[PBEsol on HSE06 geometries] tetragonal strontium titanium oxide, Cr(Ti) defect, q = 0, S = 1, approximate C1 symmetry (remark: some of the distortion may be the host's own): net unpaired spin on all chromium atoms combined = 1.73 electrons, net unpaired spin on all oxygen atoms combined = 0.13 electrons, net unpaired spin on all strontium atoms combined = 0.01 electrons, net unpaired spin on all titanium atoms combined = 0.12 electrons